Simulation summary

Formula & Space group & Case & Theory & Remark & Result \\
\hline
bixbyite In$_2$O$_3$ & Ia-3, no. 206 & ruthenium dopant on an indium site, In site of S$_6$ symmetry, q = +2, 3 unpaired e⁻, no free-carrier scattering, n$_d$ = 1×10²⁰ cm⁻³ & r2SCAN + T-matrix and Boltzmann transport & this method missed its lab check on dopants that give free carriers; the defect's scattering is probably a little low; leaves out scattering by the defect's spin or reorientation; the change in the bonds probably reaches beyond the atoms calculated & κ$_L$ (300 K, defect IFC perturbation only) 12.4 W m⁻¹ K⁻¹ \\
hydrogen-free a-SiOC containing 9 at.% carbon (Si$_{42}$C$_{10}$O$_{64}$ cell) & - & reaction Si-O + HBr → Si-Br + H-O of one molecule with one Si-O bond, one bond selected for low E$_{TS}$, r = 1.65 Å, θ(Si–O–Si) = 92°, nearest neighbors of attacked Si: 3 O and 1 C, of leaving O: 2 Si & r2SCAN+rVV10 & this method missed its lab check on reaction energies; the glass is a bond-switching model & Gibbs free energy of reaction at 25 °C with each gas at 1 bar 0.29 eV; Gibbs free energy of reaction at 400 °C with each gas at 1 bar 0.85 eV; Gibbs free energy of reaction at 900 °C with each gas at 1 bar 1.55 eV \\
orthorhombic MoN & Pnma, no. 62 & diffusion of interstitial sulfur, S on the N site with that atom kicked out in the ground state, along the fastest diffusion direction, [010], at 1 bar S$_2$, assuming a dilute solution and no compound formation & RPBE + harmonic transition-state theory on rescaled r2SCAN geometries and vibrations & not checked against measurements; the defect's cell may have distorted, which slightly raises its energy; the small cell strains the interstitial, raising its energy; the barrier along one axis is at rougher settings; a lower path may have been missed & log10 permeability in atoms/(m·s) at 100 °C -91.0; log10 permeability in atoms/(m·s) at 400 °C -42.9; log10 permeability in atoms/(m·s) at 800 °C -20.6 \\
amorphous phase of In-Ga-Zn-O with 2:1:3 cation stoichiometry & - & O atom (neighbours Zn at 1.85 Å (which has 3 O), Zn at 1.93 Å (4 O), In at 2.07 Å (5 O); 3.37 Å from the defect) at an O vacancy (charge +2; the missing O was bonded to 1 Ga and 3 Zn; nearest metals Zn at 2.3 Å, Zn at 2.4 Å, Zn at 2.6 Å, Ga at 3.0 Å and Zn at 3.4 Å) & r2SCAN & such values missed their lab check; a learned potential made the glass & electric quadrupole coupling constant C_Q of the O-17 nucleus 4.58 MHz; asymmetry η$_Q$ of the quadrupole coupling tensor 0.33 \\